Calculated properties

isolated Ru atom on substrate-free 1H-MoTe2 single layer with a through-thickness Te divacancy, one Te atom missing from each face at the same lateral site, adatom at its binding site
functional: r2SCAN+rVV10
remark: this method missed its lab check
distance of the atom from the monolayer mid-plane: 0.65 Å